{"formula": "clean Ru(0001) surface", "case": "Si(NCO)4 adsorbed on a full inhibitor layer of (dimethylamino)trimethylsilane (bound by SiMe3(NMe2) → SiC5H14N* + ½ H2; 1.9 per nm²), less one molecule per cell,, lateral cell area: 1.57 nm²", "xc": "r2SCAN+rVV10", "remark": "not checked against measurements", "molecular adsorption energy (negative if bound) [eV]": -3.63}
{"formula": "native oxide of Co metal (wurtzite CoO(0001) model, 5.7 bridging OH groups per nm²)", "case": "tricarbonyl(trimethylenemethane)ruthenium adsorbed on a full inhibitor layer of (dimethylamino)trimethylsilane (bound by SiMe3(NMe2) + H* → SiC3H9* + C2H7N; 2.8 per nm²), lateral cell area: 1.40 nm²", "xc": "rev-vdW-DF2//r2SCAN+rVV10", "remark": "not checked against measurements; this method nearly closes the oxide's gap", "molecular adsorption energy (negative if bound) [eV]": -0.33}
{"formula": "clean Cu(100) surface", "case": "MoCl5 adsorbed on a full inhibitor layer of (dimethylamino)trimethylsilane (bound by SiMe3(NMe2) → SiC5H14N* + ½ H2; 2.0 per nm²), lateral cell area: 1.01 nm²", "xc": "r2SCAN+rVV10", "remark": "not checked against measurements; the adsorbed precursor is ionized, so this holds only at about one per cell", "molecular adsorption energy (negative if bound) [eV]": -2.11}
{"formula": "amorphous SiO2 surface with an OH density of 4.1 nm⁻²", "case": "trihydrido(trimethylamine)aluminium adsorbed, lateral cell area: 1.45 nm²", "xc": "rev-vdW-DF2//r2SCAN+rVV10", "remark": "not checked against measurements; one patch of a glass that a learned potential made; the slab has a lower form", "molecular adsorption energy (negative if bound) [eV]": -1.14}
{"formula": "clean W(110) surface", "case": "H2O adsorbed on a full inhibitor layer of diethyl sulfide (bound by Et2S → C2H5S* + C2H5*; 2.7 per nm²), lateral cell area: 1.48 nm²", "xc": "rev-vdW-DF2//r2SCAN+rVV10", "remark": "r2SCAN+rVV10 missed its lab check on layers' densities and losses; the reference surface relaxed to a lower form", "molecular adsorption energy (negative if bound) [eV]": -0.30}
{"formula": "NH2/NH-terminated amorphous Si3N4 (4.3 NH2/nm², 4.3 NH/nm²)", "case": "(cyclopentadienyl)tris(dimethylamido)hafnium adsorbed on a full inhibitor layer of butanoic acid (bound by nPrCOOH + NH2* → C4H7O2* + NH3; 4.3 per nm²), less one molecule per cell,, lateral cell area: 1.16 nm²", "xc": "HSE06-D3(BJ)//r2SCAN+rVV10", "remark": "not checked against measurements; one patch of a glass that a learned potential made; the slab has a lower form", "molecular adsorption energy (negative if bound) [eV]": -0.84}
{"formula": "amorphous HfO2 with 6.7 F per nm²", "case": "MoCl5 adsorbed, 1.19 nm² cell", "xc": "HSE06-D3(BJ)//r2SCAN+rVV10", "remark": "not checked against measurements; one patch of a glass that a learned potential made; the slab has a lower form", "molecular adsorption energy (negative if bound) [eV]": -1.88}
{"formula": "Cu2O(100) with a bridging OH density of 5.6 nm⁻², as a model of the native oxide on Cu", "case": "MoCl5 adsorbed on a full inhibitor layer of acetylacetone (enol) (bound by Hacac + OH* → C5H7O2* + H2O; 2.8 per nm²), lateral cell area: 1.43 nm²", "xc": "optB88-vdW//r2SCAN+rVV10", "remark": "not checked against measurements; the adsorbed precursor is ionized, so this holds only at about one per cell", "molecular adsorption energy (negative if bound) [eV]": -1.62}